SevenNet-0 (machine-learned potential) run on Ir5Pt (Cmmm), (100) surface, 5.8 Å film finished: specific surface energy = 2.77 J/m^2
rev-vdW-DF2 run on (100)-oriented intermetallic TaPd3 surface (Pmmn, no. 59), 6.8 Å slab (remark: doubtful: it includes the strain energy of another functional's geometry) finished: specific surface energy = 2.12 J/m^2
GGA-PBEsol run on (110)-oriented intermetallic MoRu2Al surface (P4/mmm, no. 123), 4.2 Å slab finished: specific surface energy = 2.66 J/m^2
r²SCAN run on TaO2 (tantalum oxide) (I41/a, no. 88), (110) surface plane, 10.2 Å slab finished: specific surface energy = 1.07 J/m^2
GGA-PBEsol run on (010)-oriented intermetallic V4NiGa surface (Cmmm, no. 65), 12.4 Å slab finished: specific surface energy = 3.54 J/m^2
r²SCAN run on Rb2CuTaSe4 (rubidium copper tantalum selenide) (Fddd, no. 70), (010) surface plane, 10.4 Å slab finished: specific surface energy = 0.26 J/m^2
DFT-LDA run on (110)-oriented intermetallic Mg2La3In4 surface (C2/m, no. 12), 9.0 Å slab (remark: doubtful: it includes the strain energy of another functional's geometry) finished: specific surface energy = 0.93 J/m^2
r2SCAN+rVV10 run on (010)-oriented intermetallic Ba2Sr3Pd surface (Immm, no. 71), 11.9 Å slab finished: specific surface energy = 0.45 J/m^2
vdW-DF3-opt2 run on Y4Ru2Ag (R-3m), (10-11) surface, 8.2 Å film (remark: doubtful: it includes the strain energy of another functional's geometry) finished: specific surface energy = 1.25 J/m^2
HSE run on (110)-oriented intermetallic LaScAl2 surface (P4/mmm, no. 123), 5.0 Å slab (remark: doubtful: it includes the strain energy of another functional's geometry) finished: specific surface energy = 1.05 J/m^2
HSE run on (101)-oriented intermetallic Hf4CoAg surface (P4/mmm, no. 123), 9.1 Å slab (remark: doubtful: it includes the strain energy of another functional's geometry) finished: specific surface energy = 2.35 J/m^2
r²SCAN run on (11-20)-oriented Hf2CSn surface (R3m, no. 160), 8.2 Å slab finished: specific surface energy = 2.12 J/m^2
LAK run on (010)-oriented gamma-CsPbI3 surface, 9.5 Å slab (remark: doubtful: it includes the strain energy of another functional's geometry) finished: specific surface energy = 0.19 J/m^2
SOGGA run on (100)-oriented intermetallic Y3Pt surface (Pnma, no. 62), 10.5 Å slab (remark: doubtful: it includes the strain energy of another functional's geometry) finished: specific surface energy = 1.24 J/m^2
DFT-LDA run on (110)-oriented Hg2SSe surface (I-42d, no. 122), 8.5 Å slab (remark: doubtful: it includes the strain energy of another functional's geometry) finished: specific surface energy = 0.32 J/m^2
SOGGA run on (101)-oriented intermetallic TiAu4 surface (I4/m, no. 87), 10.1 Å slab (remark: doubtful: it includes the strain energy of another functional's geometry) finished: specific surface energy = 1.90 J/m^2
GGA-PBEsol run on Mg6Bi2N (magnesium bismuth nitride) (Fm-3m, no. 225), (111) surface plane, 5.2 Å slab finished: specific surface energy = 0.65 J/m^2
GGA-PBEsol run on (010)-oriented HgZn3STe3 surface (Amm2, no. 38), 21.2 Å slab finished: specific surface energy = 0.35 J/m^2
HSE12 run on Mg4IrPdIn2 (P-6m2), (11-20) surface, 11.5 Å film (remark: doubtful: it includes the strain energy of another functional's geometry) finished: specific surface energy = 1.08 J/m^2
r²SCAN run on V4W3Cr (P4/mmm), (110) surface, 4.3 Å film finished: specific surface energy = 3.16 J/m^2
HSE run on IrPdGe2 (iridium palladium germanide) (Pmn21, no. 31), (100) surface plane, 3.6 Å slab (remark: doubtful: it includes the strain energy of another functional's geometry) finished: specific surface energy = 1.26 J/m^2
GGA-PBEsol run on Tl2Te3 (thallium telluride) (C2/c, no. 15), (010) surface plane, 6.5 Å slab finished: specific surface energy = 0.23 J/m^2
r²SCAN run on MgCd2ZnSe4 (P3m1), (11-20) surface, 6.3 Å film finished: specific surface energy = 0.38 J/m^2
r2SCAN+SOC run on YTaN2 (yttrium tantalum nitride) (Pnma, no. 62), (010) surface plane, 6.4 Å slab (remark: doubtful: it includes the strain energy of another functional's geometry) finished: specific surface energy = 2.09 J/m^2
HSE run on α-ZrSi (Pnma), (110) surface, 6.6 Å film (remark: doubtful: it includes the strain energy of another functional's geometry) finished: specific surface energy = 1.94 J/m^2
r2SCAN+D3(BJ)+SOC run on (10-10)-oriented intermetallic Sc3RhAl3Sn2 surface (P-62m, no. 189), 12.0 Å slab finished: specific surface energy = 1.37 J/m^2
HSE run on LaN2 (lanthanum nitride) (Fm-3m, no. 225), (110) surface plane, 8.1 Å slab (remark: doubtful: it includes the strain energy of another functional's geometry) finished: specific surface energy = -3.21 J/m^2
rigid-ion Morse (force field) run on Sr3Al2O6 (strontium aluminum oxide) (I4/mmm, no. 139), (101) surface plane, 7.4 Å slab finished: specific surface energy = 1.00 J/m^2
PET-OMAD-S (machine-learned potential) run on LaPdSn (Pnma), (001) surface, 7.9 Å film finished: specific surface energy = 1.13 J/m^2
HSE run on Ta3W2C5 (tantalum tungsten carbide) (Immm, no. 71), (010) surface plane, 6.6 Å slab (remark: doubtful: it includes the strain energy of another functional's geometry) finished: specific surface energy = 1.52 J/m^2
r2SCAN+D3(BJ)-ATM run on Al2V2O7 (aluminum vanadium oxide) (C2/c, no. 15), (001) surface plane, 14.5 Å slab finished: specific surface energy = 1.39 J/m^2
SevenNet-l3i5 (machine-learned potential) run on (110)-oriented intermetallic MoAl surface (Fd-3m, no. 227), 8.7 Å slab finished: specific surface energy = 1.90 J/m^2